Simulation summary

| formula | space group | theory | result |
|---|---|---|---|
| Sr$_2$MgIr$_3$Sn$_4$ | #115 | r²SCAN | states at Fermi level with spin-orbit coupling 0.61 per eV per atom |
| ScNi$_7$ | #187 | r2SCAN + SOC | orbital moments (spins along c, Sc) -0.003 μB; orbital moments (spins along a, Sc) -0.003 μB |